Calculated properties

| Formula | Space group | Theory | net spin moment [μB per atom] |
|---|---|---|---|
| Ba2MnScO6 | Fm-3m | r2SCAN+U | 0.40 |
| Ba3Sr7Ga4 | C2/m | r2SCAN | 0.13 |